First-principles data

## MnN (F-43m), (100) surface, ending in half a plane of N over Mn, pattern: 1 of 2 that end so
r2SCAN results
mean surface energy: 2.00 J/m²
mean tensile surface stress averaged over directions: -0.4 N/m

## Sc5MgCo4 (P4/mmm), (100) surface, ending in Co (out of MgCo4) over 5 Sc and, on the other side, ending in MgCo3 (out of MgCo4) over 5 Sc
r2SCAN results
mean surface energy: 1.85 J/m²
mean tensile surface stress averaged over directions: 0.8 N/m

## (0 0 1)-oriented Pt2BaSb2 surface (C2/m), terminated by Sb over 2 Pt and, on the other side, terminated by Ba over Pt
r2SCAN results
mean surface energy: 0.96 J/m²
mean tensile surface stress averaged over directions: -0.3 N/m

## (10-11)-oriented Cu2MgY surface (P6_3/mmc), terminated by Mg over Y and, on the other side, terminated by Y over Cu
r2SCAN results
mean surface energy: 1.35 J/m²
mean tensile surface stress averaged over directions: 1.2 N/m

## (1 1 0)-oriented Al12AuY4 surface (Im-3m), terminated by 2 Al over Y2Al2 and, on the other side, terminated by 2 Al over Y2AuAl2
r2SCAN results
mean surface energy: 1.29 J/m²
mean tensile surface stress averaged over directions: 0.3 N/m

## (01-12)-oriented Ni4MgO8 surface (R-3m), terminated by O over Ni2O2 and, on the other side, terminated by 2 O over MgNi2
r2SCAN+U results
mean surface energy: 1.09 J/m²
filled surface states above valence top: 0.27 eV
empty surface states below conduction bottom: 0.28 eV
mean tensile surface stress averaged over directions: 1.7 N/m

## (10-10)-oriented Sn2Pd4LaBa surface (P-6m2), terminated by a half-occupied layer of BaPd2 over LaPd2 and, on the other side, terminated by a half-occupied layer of BaPd2 over 2 Sn
r2SCAN results
mean surface energy: 1.05 J/m²
mean tensile surface stress averaged over directions: 0.6 N/m

## (0001)-oriented Mg9Ca2Ba surface (R-3m), terminated by Ca over Mg and, on the other side, terminated by 3 Mg over BaMg2
r2SCAN results
mean surface energy: 0.78 J/m²
mean tensile surface stress averaged over directions: 0.6 N/m

## (1 0 1)-oriented GaZn2PN4 surface (I-4), terminated by a half-occupied layer of Zn over N and, on the other side, terminated by a half-occupied layer of Zn over N and Zn
r2SCAN results
mean surface energy: 2.32 J/m²
mean tensile surface stress averaged over directions: -0.6 N/m

## (10-11)-oriented Ni7Co surface (P-6m2), terminated by 2 Ni over 2 Ni and CoNi and, on the other side, terminated by 2 Ni over CoNi
r2SCAN results
mean surface energy: 2.45 J/m²
mean tensile surface stress averaged over directions: 1.9 N/m

## (1 0 0)-oriented β-Mg24Y5 surface, terminated by Y over 2 Mg and, on the other side, terminated by 2 Mg over 4 Mg
r2SCAN results
mean surface energy: 0.89 J/m²
mean tensile surface stress averaged over directions: 0.4 N/m

## CaBiCr2O8 (I-4m2), (110) surface, ending in 2 O over CaCr and, on the other side, ending in 2 O over BiCr
r2SCAN results
mean surface energy: 0.41 J/m²
mean tensile surface stress averaged over directions: 0.5 N/m

## (0 0 1)-oriented Mo6EuS8 surface (P-1), terminated by S over Mo and, on the other side, terminated by Eu over S
r2SCAN results
mean surface energy: 0.67 J/m²
mean tensile surface stress averaged over directions: -0.6 N/m

## (1 1 0)-oriented Os4SmB4 surface (P4_2/n), terminated by Sm over B and, on the other side, terminated by B over Os
r2SCAN results
mean surface energy: 2.35 J/m²
mean tensile surface stress averaged over directions: -0.5 N/m

## Mo3N2 (R-3m), (0001) surface, ending in Mo over N and, on the other side, ending in N over Mo
r2SCAN results
mean surface energy: 3.23 J/m²
mean tensile surface stress averaged over directions: -4.4 N/m

## (10-11)-oriented Os2Sm surface (P6_3/mmc), terminated by Os over SmOs and, on the other side, terminated by SmOs over Sm
r2SCAN results
mean surface energy: 2.11 J/m²
mean tensile surface stress averaged over directions: 3.4 N/m

## Gd3Y13O24 (C2), (110) surface, ending in Y over GdY2O6 and, on the other side, ending in O over YO
r2SCAN results
mean surface energy: 1.33 J/m²
filled surface states above valence top: 0.36 eV
empty surface states below conduction bottom: 0.70 eV
mean tensile surface stress averaged over directions: 0.3 N/m

## (0 0 1)-oriented V4YCa3O12 surface (Pm), terminated by 2 O over Ca, O, 2 V, O, Ca, 2 O and 2 O and, on the other side, terminated by 2 O over Ca, O, 2 V and O
r2SCAN results
mean surface energy: 1.27 J/m²
mean tensile surface stress averaged over directions: 0.3 N/m

## (0 0 1)-oriented Zr2YN3 surface (I4/mmm), terminated by ZrN over ZrN and, on the other side, terminated by YN over ZrN
r2SCAN results
mean surface energy: 1.35 J/m²
mean tensile surface stress averaged over directions: 3.1 N/m

## (2 0 -1)-oriented Sn3Zn3Cu6Se4S8 surface (Cm), terminated by Cu2SeS (out of Cu6Se4S2) over Zn3Sn3S6 and, on the other side, terminated by Cu4Se3S (out of Cu6Se4S2) over Zn3Sn3S6
r2SCAN results
mean surface energy: 0.47 J/m²
mean tensile surface stress averaged over directions: 0.9 N/m

## (0 1 1)-oriented In5Rh2Ba surface (Immm), terminated by Ba over In and, on the other side, terminated by In over Rh
r2SCAN results
mean surface energy: 0.91 J/m²
mean tensile surface stress averaged over directions: 0.7 N/m

## (0 0 1)-oriented Pt2Y3Si2 surface (Cmcm), terminated by YPt over Y and, on the other side, terminated by Y over Si
r2SCAN results
mean surface energy: 1.39 J/m²
mean tensile surface stress averaged over directions: 1.9 N/m

## (10-11)-oriented Al2Co3Mn surface (P-3m1), terminated by a half-occupied layer of Co over 3 Al and, on the other side, terminated by a half-occupied layer of Co over Mn2Al
r2SCAN results
mean surface energy: 2.68 J/m²
mean tensile surface stress averaged over directions: 1.0 N/m

## gallogermanate bromide sodalite (Ga3Na4Ge3O12Br), (2 1 1) surface, terminated by a half-occupied layer of O over O, a half-occupied layer of Na, NaGaGeO (out of NaGaGeO2) and 2 O and, on the other side, terminated by O (out of NaGaGeO2) over a half-occupied layer of Na, a half-occupied layer of O and GaGe
r2SCAN results
mean surface energy: 0.96 J/m²
filled surface states above valence top: 1.63 eV
mean tensile surface stress averaged over directions: 0.2 N/m

## Mn2Sb3Te (Pm), (100) surface, ending in half a plane of Mn over Sb and, on the other side, ending in half a plane of Mn over Te
r2SCAN results
mean surface energy: 0.58 J/m²
mean tensile surface stress averaged over directions: -0.1 N/m

## (0001)-oriented Fe3MnHf2 surface (R-3m), terminated by Hf over Mn and, on the other side, terminated by 3 Fe over Hf
r2SCAN results
mean surface energy: 2.45 J/m²
mean tensile surface stress averaged over directions: 0.6 N/m

## (2 0 1)-oriented AsTeSe4 surface (C2/m), terminated by a half-occupied layer of Se over Te and, on the other side, terminated by a half-occupied layer of Se over Se and As
r2SCAN+rVV10 results
mean surface energy: 0.30 J/m²
mean tensile surface stress averaged over directions: -1.3 N/m

## (0 1 1)-oriented AlNi2ScY surface (Imm2), terminated by Sc over Ni and, on the other side, terminated by Y over Ni
r2SCAN results
mean surface energy: 1.45 J/m²
mean tensile surface stress averaged over directions: 1.6 N/m

## (1 1 0)-oriented Y4Si3 surface (I-43d), terminated by a half-occupied layer of Si over YSi
r2SCAN results
mean surface energy: 1.47 J/m²
mean tensile surface stress averaged over directions: 0.1 N/m

## (0001)-oriented Sn6Mn6Sc surface (P6/mmm), terminated by 2 Sn over Sn and, on the other side, terminated by Sn over 3 Mn
r2SCAN results
mean surface energy: 0.80 J/m²
mean tensile surface stress averaged over directions: 1.3 N/m

## (1 1 1)-oriented full-Heusler AlMnNi2 surface, terminated by Mn over Ni and, on the other side, terminated by Ni over Al
r2SCAN results
mean surface energy: 2.17 J/m²
mean tensile surface stress averaged over directions: 2.1 N/m

## (10-11)-oriented Ir6WTa surface (P-6m2), terminated by TaIr over 2 Ir and, on the other side, terminated by WIr over 2 Ir
r2SCAN results
mean surface energy: 3.45 J/m²
mean tensile surface stress averaged over directions: 3.6 N/m